DFT results

| Crystal | Space group | System | Method | Remark | Result |
|---|---|---|---|---|---|
| monolayer PtSe2 on a polar monolayer of CuGaP2Se6 | - | √3×√3 on 1×1 cells, rotated by 30°, the polar layer strained to fit, the polar layer's dipole towards PtSe2, which lies on its side with the Cu | rev-vdW-DF2 | not checked against measurements | conduction band offset (PtSe2's edge minus the polar layer's) 0.101 eV; conduction band edge of PtSe2 relative to the vacuum below the polar layer -4.874 eV |
| tetragonal tantalum (Ta) | P42/mnm | B_i diffusion, along the fastest diffusion direction, in the (001) plane | PBEsol + harmonic transition-state theory on rescaled r2SCAN geometries and vibrations | the same calculation in r2SCAN missed its lab check on diffusivities | log10 of the diffusivity in m²/s (100 °C) -20.5; log10 of the diffusivity in m²/s (400 °C) -13.8; log10 of the diffusivity in m²/s (800 °C) -10.8; activation energy of diffusion (Arrhenius slope at 400 °C) 1.11 eV; log10 of the diffusion prefactor D0 in m²/s (400 °C) -5.6 |